1. gas-phase reaction BH2(NEt2) → BH(NEt2) + H: ωB97M-V//PBE0-D3(BJ) (remark: not checked against measurements) bond dissociation enthalpy at 298 K 449.7 kJ/mol, ΔG (298 K, 1 bar) 412 kJ/mol, ΔG (500 K, 1 bar) 386 kJ/mol, ΔG (700 K, 1 bar) 359 kJ/mol
2. gas-phase reaction SbH2(SMe) → SbH2 + SMe: CCSD(T)//PBE0-D3(BJ) (remark: not checked against measurements) bond dissociation enthalpy at 298 K 229.3 kJ/mol
3. gas-phase reaction ZrCl3(NHMe) → ZrCl3 + NHMe: r2SCAN-D4//PBE0-D3(BJ) (remark: not checked against measurements) bond dissociation enthalpy at 298 K 377.5 kJ/mol
4. gas-phase reaction Ca(NMe2)2 → Ca(NMe2) + NMe2: CCSD(T)//PBE0-D3(BJ) (remark: not checked against measurements) bond dissociation enthalpy at 298 K 263.5 kJ/mol
5. gas-phase reaction InCl2 → InCl + Cl: ωB97M-V//PBE0-D3(BJ) (remark: not checked against measurements) bond dissociation enthalpy at 298 K 185.8 kJ/mol, ΔG (298 K, 1 bar) 155 kJ/mol, ΔG (500 K, 1 bar) 134 kJ/mol, ΔG (700 K, 1 bar) 112 kJ/mol
6. gas-phase reaction Hf(OMe)3(OEt) → Hf(OMe)2(OEt) + OMe: ωB97M(2)//PBE0-D3(BJ) (remark: not checked against measurements) bond dissociation enthalpy at 298 K 485.0 kJ/mol
7. gas-phase reaction PH2(SH) → PH2 + SH: r2SCAN-D4//PBE0-D3(BJ) (remark: not checked against measurements) bond dissociation enthalpy at 298 K 268.6 kJ/mol
8. gas-phase reaction SbCl2(OH) → SbCl2 + OH: ωB97M(2)//PBE0-D3(BJ) (remark: not checked against measurements) bond dissociation enthalpy at 298 K 360.9 kJ/mol